Computed values

[DFT (r2SCAN)] (001)-oriented tetragonal YNbO₄ surface in I4₁/a, d_slab = 8.2 Å: surface energy = 1.00 J/m2
[DFT (r2SCAN)] B2 VRu in Pm-3m, W_{V}, site fraction 1/16: substitution energy = 1.15 eV
[r2SCAN+rVV10] tetragonal Ba₂SrMgO in P4/mmm, Y_{Ba}, site fraction 1/12: substitution energy = -0.19 eV
[DFT (r2SCAN)] Si₂Te, Cl_{Te} in a sheet, site fraction 1/8: lattice constant a = 3.788 Å, lattice constant b = 4.018 Å, height between the outermost atoms = 7.338 Å, mean distance from the doped site to its 2 nearest neighbours = 2.342 Å, change in area per atom = -0.567 %
[r2SCAN0] tetragonal PtSe in P4₂/m: computed widest gap near the Fermi level = 1.729 eV, computed gap between filled and empty levels = 1.729 eV
[DFT (PBEsol)] (101)-oriented tetragonal La₂Pd₂O₅ surface in P4₂/m, d_slab = 8.5 Å: surface energy = 1.39 J/m2
[r2SCAN+D3(BJ)] TeP2O6F2 in P-3: formation energy = -2.12 eV/atom
[DFT (PBEsol)] RuB, slab cut parallel to the (10-10) plane, ca. 12 Å thick, outermost boron exchanged for gallium: mean distance to the nearest neighbour = 2.151 Å, height between the outermost atoms = 12.55 Å, distance from a replaced site to the nearest atom of the rest of the film = 2.511 Å
[v2-sregTM] (110)-oriented tetragonal Ir₄Pt₅ surface in I4/mmm, d_slab = 11.7 Å: work function = 5.65 eV
[PBEsol+DMFT] Ba3FeN3 in P63/m, C substituting for N, 1 in 12: largest lasting moment of a d shell in the paramagnet = 1.959 μB, largest instantaneous moment of a d shell = 2.385 μB
[r2SCAN+D3(BJ)] InAt3 in C2/m, Hg substituting for In, 1 in 8 (remark: doubtful): lattice constant b = 12.92 Å
[MACE-MPA-0 (machine-learned potential)] triclinic Y₈TeSeS₈ in P-1: shear modulus (Hill average) = 32.07 GPa, Young's modulus (Hill average) = 80.71 GPa, highest zone-centre vibration of the computed cell = 286.4 cm⁻¹, energy of mixing from Y4SeS4 and Y4TeS4 in the C2/m structure = 4.192 meV/atom, Poisson's ratio (Hill average) = 0.259, longitudinal speed of sound in a polycrystal = 4.795 km/s
[DFT (PBEsol)] orthorhombic Mn₂AlGaGe₂ in Imma: bulk modulus = 137 GPa
[DFT (PBEsol)] NaCuCd4In2S8 in Amm2: formation energy = -0.63 eV/atom
[DFT (PBEsol)] tetragonal ordered Pd₄Se₀.₅S₀.₅ in P-4: formation energy = -0.20 eV/atom
[N12] orthorhombic V₂O₅ in Pmmn, Sc_{V}, site fraction 1/8 (remark: doubtful: the run may have ended in a false, metastable or unconverged electronic or spin state): computed widest gap near the Fermi level = 1.229 eV, computed gap between filled and empty levels = 0.141 eV [observed: undoped V2O5 (Pmmn): band gap 2.3 eV]